formula, space group, theory, result
Al3P2As, C222, GFN1-xTB (tight binding), VRH shear modulus G 35.15 GPa; VRH Young's modulus 90.20 GPa
In3AlGa2P3As3, Cm, DFT-PBEsol, VRH shear modulus G 35.12 GPa; VRH Young's modulus 89.68 GPa; highest Γ-point phonon frequency of the simulation cell 361.4 cm^-1; mixing energy relative to InAlPAs and InGaPAs in the R3m structure 1.038 meV/atom
zinc-blende Sn0.5Si0.5, -, GFN1-xTB (tight binding), VRH shear modulus G 23.53 GPa; VRH Young's modulus 62.84 GPa; enthalpy of mixing ΔH_mix with respect to pure Fd-3m silicon and Fd-3m tin 230.7 meV/atom; VRH Poisson's ratio 0.335; isotropic aggregate VP 4.625 km/s; vt (polycrystal) 2.302 km/s
ordered Na0.5Li0.5TiO2, C2/m, PET-OMat-S (machine-learned potential), VRH shear modulus G 69.48 GPa; VRH Young's modulus 172.7 GPa; highest Γ-point phonon frequency of the simulation cell 551.3 cm^-1; VRH Poisson's ratio 0.243; isotropic aggregate VP 7.255 km/s; vt (polycrystal) 4.229 km/s
Nb3Mo3Al2, Pmm2, MACE-MPA-0 (machine-learned potential), VRH shear modulus G 76.73 GPa; VRH Young's modulus 201.1 GPa; VRH Poisson's ratio 0.310
Co3Ge2SeS, R3m, PET-OMat-S (machine-learned potential), VRH shear modulus G 53.40 GPa; VRH Young's modulus 136.0 GPa; highest Γ-point phonon frequency of the simulation cell 435.0 cm^-1
Sn3SiO8, P2/m, MACE-MPA-0 (machine-learned potential), VRH shear modulus G 98.65 GPa; VRH Young's modulus 253.5 GPa; VRH Poisson's ratio 0.285; isotropic aggregate VP 7.257 km/s; vt (polycrystal) 3.980 km/s; ΘD (elastic) 587.3 K
ScNi6C2S2, Pm, PET-OMat-S (machine-learned potential), VRH shear modulus G 35.70 GPa; VRH Young's modulus 92.95 GPa; highest Γ-point phonon frequency of the simulation cell 755.0 cm^-1
PtNi3Al4, Cmmm, PET-OMat-S (machine-learned potential), VRH shear modulus G 58.58 GPa; VRH Young's modulus 157.0 GPa; VRH Poisson's ratio 0.340; isotropic aggregate VP 5.561 km/s; vt (polycrystal) 2.737 km/s; ΘD (elastic) 392.0 K
ordered Sb2S1.5Te1.5, P21/m, MACE-MPA-0+D3(BJ) (machine-learned potential), VRH shear modulus G 6.68 GPa; VRH Young's modulus 18.33 GPa; highest Γ-point phonon frequency of the simulation cell 304.3 cm^-1; VRH Poisson's ratio 0.372; isotropic aggregate VP 2.423 km/s; vt (polycrystal) 1.095 km/s